Computed values

Crystal, Space group, Functional, Resistivity–mean free path product along the worst axis [×10⁻¹⁶ Ω m²]
BaLaMg6, No. 38, r²SCAN, 28.9